First-principles data

1. AuInGeSe₂S₂ (space group C2, no. 5), -1.6% uniaxial strain parallel to [100]: DFT-LDA electron band mass 0.11 m_e
2. TiMo₂S₂Se₄ (space group P3m1, no. 156): r2SCAN+D3(BJ) electronic DOS in a window of about ±0.2 eV centered on the Fermi energy 0.256 states/eV per atom
3. Zr₃Pt₄Sb₄ (space group I4̄2m, no. 121): HISS (remark: doubtful) direction-averaged hole mass m_h (harmonic mean) 0.494 m_e
4. C15 ScCo₂, constrained to the UCo₂ lattice: DFT (PBEsol) net magnetic moment μ 0.52 Bohr magnetons per atom
5. Nb2Rh (space group Fmmm): DFT (r2SCAN) mean atomic volume 16.5 A^3/atom
6. LaTlSe₂ (space group R3̄m, no. 166): MACE-MPA-0 (machine-learned potential) K_0 34 GPa
7. Pt2PdNi3 (space group P2/m): MACE-MPA-0 (machine-learned potential) K_0 208 GPa
8. MgSc₄Ag₂Zn (space group R3̄m, no. 166): hybrid DFT (HSE06) mean atomic volume 20.5 A^3/atom